Computed values

formula, symmetry, case, functional, remark, ΔE_sub [eV]
ZrO2, Pca21, "S substituting for O (3-fold site), 1 in 16", r2SCAN+D3(BJ)-ATM, doubtful: it includes the strain energy of another functional's geometry, 4.8
TaWMo3P5, "P3m1, trigonal", "B incorporated on the P sublattice (B_P) (site 4 of 5), 1 of 20 replaced", LAK, doubtful: it includes the strain energy of another functional's geometry, 1.1
WSeTe, "P63mc, hexagonal", "Sn incorporated on the W sublattice (Sn_W), doped at 1 in 8, biaxially strained by -1.5% in the (0001) plane", PBE, doubtful: it includes the strain energy of another functional's geometry, 3.8
MgGeP2, Pna21, "Al substituting for Ge, 1 in 8", MACE-MPA-0+D3(BJ) (machine-learned potential), -, -0.8
Sc5AlN6, "P2/m, monoclinic", "O incorporated on the N sublattice (O_N) (site 2 of 4), 1 of 12 replaced", r2SCAN, -, -2.8
InGa2AsSb2, "P3m1, trigonal", "Te incorporated on the Sb sublattice (Te_Sb) (next to 1 Ga and 3 In), 1 of 8 replaced", PBE, -, -0.3
ordered In0.2Ga0.4Al0.4As, "Cm, monoclinic", "Si incorporated on the Ga sublattice (Si_Ga) (site 1 of 2), 1 of 6 replaced", RPBE+D3, doubtful: it includes the strain energy of another functional's geometry, 1.3
SiCO4, "C2221, orthorhombic", "Ge incorporated on the Si sublattice (Ge_Si), 1 of 4 replaced", PBEsol, doubtful, 3.3
ordered W0.5Mo0.5Se0.75Te1.25, "Pm, monoclinic", "As incorporated on the Te sublattice (As_Te) (site 3 of 5), 1 of 10 replaced", r2SCAN+D3(BJ), -, 0.6
SrAl4, "I4/mmm, tetragonal", "Zr incorporated on the Sr sublattice (Zr_Sr), 1 of 5 replaced", PBEsol, doubtful: it includes the strain energy of another functional's geometry, 2.0
TaMoSe4, "P-6m2, hexagonal", "W incorporated on the Mo sublattice (W_Mo), doped at 1 in 4, biaxially strained by -0.75% in the (0001) plane", PBE+D3(BJ), -, 0.4
Zr5HfCN5, P3m1, "O substituting for N (site 1 of 5), 1 in 15", PBEsol, -, -1.4